First-principles data

calcium indium oxide Ca$_{2}$In$_{2}$O$_{5}$ (space group Pnma, #62) | r2SCAN | absolute ratio of negative- to positive-Grüneisen mode contributions to thermal expansion at room temperature, calculated with r²SCAN 1 % | α$_{V}$/3 at room temperature (r2SCAN, full QHA) 8.7 ppm/°C
lanthanum carbide (space group Immm, #71) | r2SCAN | absolute ratio of negative- to positive-Grüneisen mode contributions to thermal expansion at room temperature, calculated with r²SCAN 1 % | α$_{V}$/3 at room temperature (r2SCAN, full QHA) 8.5 ppm/°C | mean (∂P/∂T)_V (300–1000 K, r2SCAN) 2.57 MPa/K
ScCrB$_{2}$O$_{6}$ (space group R$\bar{3}$, #148) | r2SCAN | absolute ratio of negative- to positive-Grüneisen mode contributions to thermal expansion at room temperature, calculated with r²SCAN 1 % | α$_{V}$/3 at room temperature (r2SCAN, full QHA) 4.8 ppm/°C
platinum hafnium oxide PtHfO$_{4}$ (space group P2/c, #13) | r2SCAN | absolute ratio of negative- to positive-Grüneisen mode contributions to thermal expansion at room temperature, calculated with r²SCAN 2 % | α$_{V}$/3 at room temperature (r2SCAN, full QHA) 3.3 ppm/°C